Compound	System	Method	Remark	Quadrupole coupling C_Q of ⁷¹Ga [MHz]
low-density amorphous InGaZnO4 (5.53 g/cm³)	Ga atom (bonded to 5 O; 3.92 Å from the defect) at an O vacancy holding one H (charge +1; as H on metal; the missing O was bonded to 3 In and 1 Ga; nearest metals Ga at 1.9 Å, In at 2.2 Å, In at 2.4 Å, In at 2.6 Å and Zn at 3.3 Å)	HSE06 on r2SCAN geometries	such values missed their lab check; a learned potential made the glass; includes a lasting rearrangement of the glass	15.1